First-principles data

At the r2SCAN meta-GGA level, Ba(O2)F (Cmme) shows a formation energy of -2.3 eV/atom. At the r2SCAN meta-GGA level, ZrGeO4 (I41/a) shows a net magnetic moment of 0.0 μB/atom. At the DFT (PBEsol) level, Zr4V5Mo3 (P-6m2) shows a shear modulus of 32 GPa and a Young's modulus of 90 GPa. At the r2SCAN meta-GGA level, FeIn4Si5 (C2/m) shows a net magnetic moment of 0.0 μB/atom. According to r2SCAN meta-GGA, Sr3SnS5 (Pbcn) (spin-paired calculation) has a density of 3.72 g/cm³ and a cohesive energy of 4.35 eV/atom. According to r2SCAN meta-GGA, MnCoAl (P-3m1) has a net magnetic moment of 0.3 μB/atom. According to PBEsol+DMFT at 600 K with a fixed double counting, LiTi2Fe2Rh4Ge3 (P-3m1) (double counting: fixed, bands: pbesol, kelvin: 600) has a magnetic ions' share of the states at the poorer edge of the gap by DMFT, taken as 0 if there is no gap or a wide band sets it of 0.00 %. According to r2SCAN+U, Ni3SiO5 (P21/m) has a density of 4.75 g/cm³ and an energy above competing phases of 332 meV/atom. At the r2SCAN meta-GGA level, YInTiO5 (P4/mmm) shows a formation energy of -2.9 eV/atom. According to r2SCAN meta-GGA, Mg2Sc3ZrON5 (Pm) has a shear modulus of 140 GPa and a Young's modulus of 338 GPa. According to r2SCAN meta-GGA, Fe4C (Cmmm) has a largest atomic moment of 2.56 μB, a magnetisation of 2.16 T, a size of the spin polarisation at Fermi level of 19 % and a lead of parallel spins over the best other order of 240 meV per magnetic atom. According to r2SCAN+rVV10, KNaTiF6 (P4/nmm) has a volume of 15 Å³/atom.